Calculated properties

compound	space group	case	theory	remark	result
hexagonal GaTe	P63/mmc	Ag substituting for Te, 1 in 16	r²SCAN+rVV10	doubtful: it includes the strain energy of another functional's geometry	energy of substitution 2.53 eV
PbHgO3	No. 148	(11-20) surface plane, 8.7 Å thick	SCAN	-	EA 6.47 eV